compound, space group, system, functional, remark, result
Nb5In, P4/mmm, "neutral Nb vacancy (next to 14 Nb), 24-atom cell", DFT (r2SCAN), -, mean outward shift of the defect site's first shell of neighbours 0.002 Å; largest shift of a host atom 0.055 Å
Al12Si, Im-3, -, rev-vdW-DF2, doubtful: it includes the strain energy of another functional's geometry, formation energy 0.09 eV/atom
USiS (100) surface, "P4/nmm, no. 129", 3.7 Å film, DFT (r2SCAN), doubtful: it includes the strain energy of another functional's geometry, surface energy 0.96 J/m2
Nb4CuGaC2, P-6m2, "(11-20) surface, 4.7 Å film", DFT-PBEsol, -, mean distance to the nearest neighbour 2.243 Å; distance between the film's outermost nuclei 3.369 Å; shortest distance between two atoms 2.072 Å
GaInO3 II, -, "substitutional Ni impurity at the Ga site, 1 in 8", AM05+U, -, net spin moment of the cell 3.003 μB; largest spin moment on one atom 2.094 μB
Sn2InNi3, "P6/mmm, no. 191", "neutral In vacancy, 36-atom cell", r2SCAN+SOC, -, density of states within about 0.4 eV of the Fermi level 0.465 states/eV per atom
RuTiO3 (100) surface, "P21/m, no. 11", 10.4 Å film, SOGGA, -, electron affinity 5.25 eV
VGaO4 (110) surface, "Cmcm, no. 63", 13.8 Å film, vdW-DF-C09, doubtful: it includes the strain energy of another functional's geometry, surface energy 2.28 J/m2
RuRhNi2, I-4m2, "(100) surface, 7.2 Å film", PET-OMat-S (machine-learned potential), -, surface energy 2.51 J/m2
Cr3Si4, I4/mmm, "(110) surface, 10.7 Å film", hybrid DFT (HSE06), -, theoretical band gap 0.00 eV
TiMoC, R3m, "neutral Ti vacancy (site 1 of 2), 24-atom cell, from the pure elements", TM, doubtful: it includes the strain energy of another functional's geometry, formation energy 4.43 eV
Pt8Ti, "I4/mmm, no. 139", -, DFT (LDA), -, density of states within about 0.4 eV of the Fermi level 0.843 states/eV per atom